According to optB88-vdW//rev-vdW-DF2, the reaction (EtCp)* → CH3CH2CCHCHCHCH* on Co/Si-terminated CoSi2(110) (remark: not checked against measurements) has a ΔrE for separately adsorbed species of 0.09 eV.

At the RPBE//rev-vdW-DF2 level, the surface reaction MoOCl₄* + SiI₃* ⟶ MoOCl₃* + SiClI₃* on the Si-terminated Mo₅Si₃(110) slab (remark: this method puts whole depositions too far uphill; a bond is so stretched that an adsorbate may be little more than its pieces) shows a ΔrE for separately adsorbed species of -1.11 eV.

According to r²SCAN+rVV10//rev-vdW-DF2, the reaction Hf(CH3)2Cp2* → Hf(CH3)Cp2* + CH3* on Hf/N-terminated HfN(100) (remark: this method puts whole depositions too far uphill; an adsorbed state has a lower form, perhaps behind a barrier) has a ΔrE for separately adsorbed species of -1.09 eV.

According to r²SCAN+rVV10//rev-vdW-DF2, the reaction Ir(C2H4)2(Cp)* → Ir(C2H4)2* + (Cp)* on Si-terminated IrSi(011) (axes b < a < c) (remark: this method puts whole depositions too far uphill) has a ΔrE for separately adsorbed species of -1.41 eV.

According to rev-vdW-DF2 on r²SCAN+rVV10 geometries, the reaction Sn-O + NH3 → Sn-NH2 + H-O of one molecule with one Sn-O bond in a-SnO₂ (at one 2.04 Å bond picked for a low product, with the attacked Sn bonded to 6 O, and the leaving O to 2 Sn at an angle of 141° to the bond) (remark: the same calculation in r2SCAN+rVV10 missed its lab check on reaction energies; a learned potential made the glass; other bonds change too; the search is unsure in glasses with a metal) has a ΔEr with respect to the isolated gas molecule and the empty glass host (exothermic if < 0) of -0.62 eV.

According to r²SCAN on r²SCAN+rVV10 geometries, the reaction Se-Se + HBr → Se-Br + H-Se of one molecule with one Se-Se bond in a-GeSe₂ (lowest found in a search over such bonds) (remark: the same calculation in r2SCAN+rVV10 missed its lab check on reaction energies; a learned potential made the glass) has a ΔEr with respect to the isolated gas molecule and the empty glass host (exothermic if < 0) of 0.17 eV.

At the RPBE//r²SCAN+rVV10 level, the reaction O-Zr(C5H5)(NMe2)2* + O3 → O-Zr(C5H5)(NMe2)(NMeCH2-OOOH)* (oxidant's insertion; following O-H* + ZrCp(NMe2)3 → O-Zr(C5H5)(NMe2)2* + HNMe2; the grafted Zr is bonded to one O of the surface) on hydroxylated α-cristobalite SiO₂(101) with 4.9 single silanols per nm² (1.63 nm² cell) (remark: not checked against measurements) shows a reaction energy ΔE, separated reactants → product of -1.60 eV.

At the PBE0-D3(BJ) on r²SCAN+rVV10 geometries level, the reaction Si-O + HCl → Si-Cl + H-O of one molecule with one Si-O bond in amorphous Hf2Si2O5N2 (at one 1.67 Å bond picked as typical, with the attacked Si bonded to 2 O and 2 N, and the leaving O to 2 Si at an angle of 129° to the bond) (remark: the same calculation in r2SCAN+rVV10 missed its lab check on reaction energies; a learned potential made the glass; other bonds change too; the search is unsure in glasses with a metal) shows a ΔEr with respect to the isolated gas molecule and the empty glass host (exothermic if < 0) of 0.74 eV.

At the rev-vdW-DF2//r²SCAN+rVV10 level, the etch step (*Ge)GeF3 + Br(g) → *Ge• + GeBrF3(g) (Br• breaking the last Ge-Ge back bond; once the site has reacted with 2 F2) on Ge(110) capped by a monolayer of F, one on each topmost Ge (1.36 nm² cell) (remark: not checked against measurements; other bonds change too; without the halogen atom's spin-orbit coupling) shows a ΔEr from isolated reactants to desorbed products of -1.79 eV and a ΔE from separated reactants to adsorbed products, prior to desorption of -2.19 eV.

According to optB88-vdW//rev-vdW-DF2, the reaction Zr(CH3O)(MeCp)* → Zr(CH3O)* + (MeCp)* on Si-terminated ZrSi2(021) (axes c < a < b) (remark: this method puts whole depositions too far uphill) has a ΔrE for separately adsorbed species of 1.11 eV.

At the r²SCAN+rVV10//rev-vdW-DF2 level, the reaction CH2NH* → CH2* + NH* on Si-terminated HfSi(210) (axes b < c < a) (remark: not checked against measurements) shows a ΔrE for separately adsorbed species of -1.19 eV.

At the r²SCAN+rVV10//rev-vdW-DF2 level, the surface reaction NH₃(ads) → NH₂(ads) + H(ads) on Cp-covered Ir(111) (1.2 Cp nm⁻²) (1.61 nm² cell) (remark: not checked against measurements) shows a ΔrE for separately adsorbed species of 0.19 eV.

According to r²SCAN+rVV10//rev-vdW-DF2, the reaction Ti(CH3)(Cp)* → Ti(Cp)* + CH3* on Si/Ti-terminated Ti5Si3(0001) (remark: this method puts whole depositions too far uphill; run without spin, with rev-vdW-DF2's change with spin added; the program warned about an electronic state) has a ΔrE for separately adsorbed species of -0.83 eV.

According to RPBE//r²SCAN+rVV10, the reaction CH3* + H* → CH4(g) (recombinative desorption) at two top atoms that face each other across a trough (Si-CH3 and Ge-H) on (110)-oriented Si with an otherwise H-saturated surface (1.25 nm² cell) (remark: not checked against measurements) has a reaction energy ΔE with the products at infinite separation of 1.17 eV, a reaction energy to the adsorbed products, before desorption of 1.22 eV and an energy of desorption of the volatile reaction product of -0.05 eV.

At the rev-vdW-DF2 level, the reaction Al(hfac)Cl2* → AlCl2* + hfac* on Al/Cu-terminated θ-CuAl2(101) (hfac: hexafluoroacetylacetonate) (remark: this method puts whole depositions too far uphill; the surface itself rearranges) shows a ΔrE for separately adsorbed species of 0.40 eV.

At the RPBE//rev-vdW-DF2 level, the reaction Co(CO)3(NO)* → Co(CO)2(NO)* + CO* on Co(0001) (remark: this method puts whole depositions too far uphill; a ligand is bound by another atom than usual) shows a ΔrE for separately adsorbed species of -0.13 eV.

At the rev-vdW-DF2 level, the reaction SiH3CH3* → CH3* + SiH3* on Ni/Si-terminated NiSi(111) precovered with 8.6 CO per nm² (1.16 nm² cell) (remark: not checked against measurements; the surface itself rearranges; the layer rearranges into a higher form than its reference, and a lower one may exist) shows a ΔrE for separately adsorbed species of -0.44 eV.

At the rev-vdW-DF2 on r²SCAN+rVV10 geometries level, the reaction Ti-O + HCl → Ti-Cl + H-O of one molecule with one Ti-O bond in a-SrTiO₃ (at one 1.78 Å bond picked for a low product, with the attacked Ti bonded to 4 O, and the leaving O to 1 Ti and 3 Sr at angles of 91°, 107° and 148° to the bond) (remark: the same calculation in r2SCAN+rVV10 missed its lab check on reaction energies; a learned potential made the glass; other bonds change too; the search is unsure in glasses with a metal; the molecule falls apart with no barrier; the attacked bond doesn't fully break; includes a lasting rearrangement of the glass) shows a ΔEr with respect to the isolated gas molecule and the empty glass host (exothermic if < 0) of -1.23 eV.

According to RPBE//rev-vdW-DF2, the reaction CH2NN* → CH2* + N2* on Pt(111) (remark: not checked against measurements) has a ΔrE for separately adsorbed species of -0.95 eV.

According to ωB97M-V//r²SCAN+rVV10, the reaction N-H* + TaCl5 → N-TaCl4* + HCl (first ligand exchange) on β-Si3N4(0001) with 6.0 NH2 and 6.0 NH per nm² (1.50 nm² cell) (remark: not checked against measurements; other bonds change too) has a reaction energy after desorption of the gaseous product, relative to the separated reactants of -1.13 eV.

At the optB88-vdW//rev-vdW-DF2 level, the reaction AlH(N(CH3)2)2* → Al(N(CH3)2)2* + H* on Al-terminated Ni2Al3(10-11) (remark: this method puts whole depositions too far uphill) shows a ΔrE for separately adsorbed species of 0.42 eV.

According to r²SCAN+rVV10, the ligand transfer O* + CF4 → O-CF3* + F*, which hands F to a top Y atom (originally bonded to 5 O) on adsorbate-free Y₂O₃(111) (bixbyite) (1.94 nm² cell) (remark: not checked against measurements; the ligand ends on another atom) has a ΔE_rxn (separated reactants → product) of -3.43 eV.

According to r²SCAN+rVV10//rev-vdW-DF2, the reaction CH3OH* + F* → CH3O* + HF* on Rh(111) precovered with 9.9 F per nm² (1.01 nm² cell) (remark: not checked against measurements; an adsorbed state may be short-lived; the slab's lower magnetic state isn't used) has a ΔrE for separately adsorbed species of -0.52 eV.

According to RPBE//rev-vdW-DF2, H loss from adsorbed SiH₂I₂ to give SiHI₂* and H* on the Co/Si termination of CoSi(100) after preadsorption of 8.5 Cl atoms nm⁻² (1.17 nm² cell) (remark: not checked against measurements; the surface itself rearranges; it may split as it lands; the layer rearranges into a higher form than its reference, and a lower one may exist) has a ΔrE for separately adsorbed species of 2.49 eV.

According to optB88-vdW//rev-vdW-DF2, the surface reaction Al(CH₃)₂* + Ti(CH₃)Cl₃* ⟶ Al(CH₃)₂Cl* + Ti(CH₃)Cl₂* on the Al-terminated Al₃Ti(110) slab (remark: this method puts whole depositions too far uphill; an adsorbate has partly split) has a ΔrE for separately adsorbed species of 0.45 eV.

According to rev-vdW-DF2 on r²SCAN+rVV10 geometries, the reaction Ge-O + HBr → Ge-Br + H-O of one molecule with one Ge-O bond in a-GeO₂ (at one 1.74 Å bond picked for a low product, with the attacked Ge bonded to 4 O, and the leaving O to 2 Ge at an angle of 136° to the bond) (remark: the same calculation in r2SCAN+rVV10 missed its lab check on reaction energies; a learned potential made the glass; the attacked bond doesn't fully break) has a ΔEr with respect to the isolated gas molecule and the empty glass host (exothermic if < 0) of -1.05 eV.

According to r²SCAN+rVV10, the reaction Te-O + H2O → Te-OH + H-O of one molecule with one Te-O bond in a-TeO₂ (at one 1.88 Å bond picked for a low product, with the attacked Te bonded to 3 O, and the leaving O to 2 Te at an angle of 129° to the bond) (remark: this method missed its lab check on reaction energies; a learned potential made the glass; the molecule splits at another bond first; the attacked bond doesn't fully break) has a ΔEr with respect to the isolated gas molecule and the empty glass host (exothermic if < 0) of -0.68 eV.

According to r²SCAN+rVV10//rev-vdW-DF2, the decomposition of SiH₄* to SiH₃* + H* over silicon-terminated Mo₃Si(110) with preadsorbed iodine (6.7 atoms/nm²) (1.35 nm² cell) (remark: not checked against measurements; an adsorbed state may be short-lived) has a ΔrE for separately adsorbed species of 0.34 eV.

At the r²SCAN on r²SCAN+rVV10 geometries level, the reaction Hf-O + HBr → Hf-Br + H-O of one molecule with one Hf-O bond in amorphous HfSiO4 (at one 1.99 Å bond picked for a low transition state, with the attacked Hf bonded to 5 O, and the leaving O to 1 Si and 1 Hf at an angle of 109° to the bond) (remark: the same calculation in r2SCAN+rVV10 missed its lab check on reaction energies; a learned potential made the glass; other bonds change too; the search is unsure in glasses with a metal; the attacked bond doesn't fully break) shows a ΔEr with respect to the isolated gas molecule and the empty glass host (exothermic if < 0) of -0.40 eV.

According to optB88-vdW//rev-vdW-DF2, the reaction Al(N(CH3)2)2F* → Al(N(CH3)2)2* + F* on Al-terminated D023-ZrAl3(110) (remark: this method puts whole depositions too far uphill) has a ΔrE for separately adsorbed species of 0.38 eV.

At the ωB97M-V//r²SCAN+rVV10 level, the ligand transfer O* + COCl2 → O-COCl* + Cl*, which hands Cl to a top Al atom (originally bonded to 3 O) on a-Al₂O₃ surface, no adsorbates (1.11 nm² cell) (remark: not checked against measurements; one patch of a glass that a learned potential made; the ligand ends on another atom) shows a ΔE_rxn (separated reactants → product) of -2.27 eV.

According to optB88-vdW//rev-vdW-DF2, Ta(N(CH₃)₂)4(NH₃)(a) → Ta(N(CH₃)₂)4(NH₂)(a) + H(a) on N-terminated epsilon-TaN(10-11) (remark: this method puts whole depositions too far uphill) has a ΔrE for separately adsorbed species of -1.64 eV.